DFT results

Task: estimate the LAK on r2SCAN geometries result for an O atom (bonded to 2 Ga and 1 Zn; 3.12 Å from the defect) at an O vacancy (charge +2; the missing O was bonded to 2 Ga and 1 Zn; nearest metals Ga at 2.7 Å, Ga at 3.2 Å, Ga at 3.3 Å, Zn at 3.4 Å and Ga at 3.5 Å) in amorphous Ga-Zn oxide (Ga:Zn = 1:1) (remark: such values missed their lab check; a learned potential made the glass; includes a lasting rearrangement of the glass).
Answer: quadrupole coupling C_Q of ¹⁷O 4.09 MHz

Task: estimate the HSE06 on r2SCAN geometries result for an O atom (bonded to 1 Ga and 2 Zn; 2.64 Å from the defect) at an O vacancy with one H 2.2 Å away (charge -1; as H on metal; the missing O was bonded to 2 In and 1 Ga; the metals nearest to the vacant site are In at 1.4 Å, In at 1.9 Å, Ga at 2.9 Å, Zn at 3.0 Å and Ga at 3.1 Å) in low-density non-crystalline InGaZnO4 (mass density 5.53 g/cm³) (remark: such values missed their lab check; a learned potential made the glass; it may ionize in a larger cell; metals trap two of the electrons, and in HSE06 such forms are almost never as stable as charge +1).
Answer: quadrupole coupling C_Q of ¹⁷O 5.29 MHz

Q: What does HSE06 on r2SCAN geometries give for an O atom (bonded to 3 In and 1 Ga at 2.10 to 2.36 Å) in a-InGaO (In:Ga = 2:1) (defect-free quenched configuration #4) (remark: such values missed their lab check; a learned potential made the glass)?
A: The quadrupole coupling C_Q of ¹⁷O is 3.07 MHz.

Task: estimate the LAK on r2SCAN geometries result for an O atom (bonded to 4 In; 2.95 Å from the defect) at interstitial H (charge +1; as a hydroxyl; nearest metals Zn at 2.3 Å, Zn at 2.5 Å, In at 2.6 Å, In at 2.8 Å and In at 2.8 Å) in amorphous In-Ga-Zn oxide (In:Ga:Zn = 3:1:1) (remark: such values missed their lab check; a learned potential made the glass; includes a lasting rearrangement of the glass).
Answer: quadrupole coupling C_Q of ¹⁷O 1.71 MHz

Q: What does DFT-r2SCAN give for an O atom (bonded to 3 Ga; 3.66 Å from the defect) at an O vacancy (charge +2; the missing O was bonded to 1 In and 2 Ga; nearest metals Ga at 2.1 Å, In at 2.1 Å, Ga at 2.2 Å, Ga at 2.6 Å and Ga at 3.4 Å) in a-InGaO (In:Ga = 1:2) (remark: such values missed their lab check; a learned potential made the glass)?
A: The quadrupole coupling C_Q of ¹⁷O is 5.66 MHz and the field-gradient asymmetry η is 0.45.

Task: estimate the LAK on r2SCAN geometries result for an O atom (bonded to 1 In and 2 Ga; to 1 In and 3 Ga without the defect; 3.15 Å from the defect) at interstitial H (charge +1; as a hydroxyl; nearest metals Zn at 2.4 Å, In at 2.6 Å, Zn at 2.8 Å, Ga at 3.2 Å and Ga at 3.4 Å) in amorphous In-Ga-Zn oxide (In:Ga:Zn = 3:2:1) (remark: such values missed their lab check; a learned potential made the glass).
Answer: quadrupole coupling C_Q of ¹⁷O 3.85 MHz

Q: What does DFT-r2SCAN give for an O atom (bonded to 3 Ga; 3.04 Å from the defect) at an O vacancy (charge +2; the missing O was bonded to 3 Ga; nearest metals Ga at 1.9 Å, Ga at 1.9 Å, Ga at 2.0 Å, Ga at 3.5 Å and Ga at 3.6 Å) in a-InGaO (In:Ga = 1:5) (remark: such values missed their lab check; a learned potential made the glass)?
A: The quadrupole coupling C_Q of ¹⁷O is 4.41 MHz and the field-gradient asymmetry η is 0.84.

Q: What does DFT-r2SCAN give for an O atom (bonded to 4 Zn at 1.93 to 1.97 Å) in amorphous oxide with a metal composition of In:Ga:Zn = 1:1:4 (defect-free quenched configuration #6) (remark: such values missed their lab check; a learned potential made the glass)?
A: The quadrupole coupling C_Q of ¹⁷O is -2.51 MHz and the field-gradient asymmetry η is 0.88.